Simulation summary

PBEsol+SOC predicts that Pd2PtCu [P4/mmm] (on the lattice of Pd2PtAu) (remark: without LO-TO splitting) has a highest-frequency Γ mode without LO–TO splitting of 179 cm^-1.

HSE12s predicts that ZrAuGe2 [P4/nmm] (on the lattice of ZrCuGe2) (remark: without LO-TO splitting) has a highest-frequency Γ mode without LO–TO splitting of 262 cm^-1.

DFT (LDA) predicts that tetragonal Mg3Sc4Zr [#123] has a mean density of states in a window of roughly ±0.2 eV centred on EF of 1.285 states/eV per atom.

DD-r2SCANH predicts that monoclinic Au2AsPSe8 [#5] has a calculated Eg^dir of 1.346 eV.

r2SCAN+SOC predicts that cubic SnGe5N8 [#216] (+0.8% biaxial strain in the (001) plane) has a calculated band-gap energy of 2.1 eV.

DFT (r2SCAN) predicts that monoclinic SrAu2Ga [#12] (on the lattice of SrCu2Ga) has a lowest zone-center optical phonon frequency (negative if imaginary) of 86.57 cm^-1.

r2SCAN+D3(BJ)-ATM gives orthorhombic Al4GaP3Se3 [#25] a static dielectric constant κ of 9.

MACE-MPA-0 (machine-learned potential) gives trigonal LaPt2PdSi2 [#164] a c44 of 45.60 GPa, a Hill-averaged Poisson ratio of 0.365, a vL (polycrystal) of 4.163 km/s, a shear sound speed (polycrystalline) of 1.917 km/s and a θD from the mean sound velocity of 244.6 K.